aqueous reaction H8F2O5Si5 (SMILES F[Si]1(F)O[SiH2]O[SiH2]O[SiH2]O[SiH2]O1) + H3PO4 → SiF2(OP(O)(OH)2)(OSiH2OSiH2OSiH2OSiH2OH), 1 M undissociated species in pure water, implicit solvent only by PBE0-D3(BJ)/SMD//B3LYP-D4 (remark: checked against only a few measurements) -> Gibbs free energy of reaction at 25 °C 33.3 kJ mol⁻¹